Compound  System  Functional  Remark  Ru 3d5/2 binding energy (referenced to the Fermi level, calibrated to one measured line) [eV]  Ru 3d5/2 binding energy shift relative to the substrate peak [eV]
Ru(0001)-(2×2) with 0.25 ML of O in hcp sites  Ru atom (in C7H5O2Ru; bonded to 7 C, and to 2 Ru of the surface) of reacted RuCpEt(CO)2 (split into C7H5O2Ru (on Ru) and C2H5 (on Ru)), surface coverage 0.99 nm⁻²  PBEsol ΔSCF on r2SCAN+rVV10 geometries  its lab check passed, but had no case like this; other products may be lower; less sure for a transition metal in a compound  280.31  0.32